First-principles data

magnesium germanium nitride (MgGeN2) [P3m1, No. 156], [1-100]–[0001] shear strain: +6.75% by PET-MAD-S 1.6+D3(BJ) (machine-learned potential) => min. optical phonon freq. at Γ (imag. as negative) 164.5 cm^-1
HfSn2SiO8 [P2/m] by SevenNet-l3i5 (machine-learned potential) => min. optical phonon freq. at Γ (imag. as negative) 87.73 cm^-1
Si5Ge3 [P-43m], -1.5% uniaxial strain along [110] by GFN1-xTB (tight binding) => min. optical phonon freq. at Γ (imag. as negative) 78.23 cm^-1
nickel hydride (NiH) [P42/mmc, No. 131] by PET-OMAD-S (machine-learned potential) => min. optical phonon freq. at Γ (imag. as negative) 26.75 cm^-1
PtCu [P4/mmm, No. 123], at 6 GPa by MEAM (force field) => min. optical phonon freq. at Γ (imag. as negative) 164.1 cm^-1
Rb4PtPdC4 [P-3m1, No. 164] by revPBE => min. optical phonon freq. at Γ (imag. as negative) 38.92 cm^-1
Nb2TiMoO8 [Cm] by PET-OMat-S (machine-learned potential) (remark: not the ground state) => min. optical phonon freq. at Γ (imag. as negative) -123.9 cm^-1
rock-salt NbC [Fm-3m], +1.6% biaxial strain in the (001) plane by optB88-vdW => min. optical phonon freq. at Γ (imag. as negative) 457.4 cm^-1
HfPtS4 [P2/m, No. 10] by PET-OMat-S+D3(BJ) (machine-learned potential) => min. optical phonon freq. at Γ (imag. as negative) -39.40 cm^-1
Cs4Ge3S3 [Fmm2, No. 42] by PET-OMat-S (machine-learned potential) => min. optical phonon freq. at Γ (imag. as negative) -112.7 cm^-1
ordered AlAs0.75Sb0.25 [Amm2, No. 38] by PET-MAD-S 1.6+D3(BJ) (machine-learned potential) => min. optical phonon freq. at Γ (imag. as negative) 55.89 cm^-1
zirconium ditelluride (ZrTe2) [P-3m1, No. 164], -2% isotropic strain within the (0001) plane by DFT (LDA) => min. optical phonon freq. at Γ (imag. as negative) 103.6 cm^-1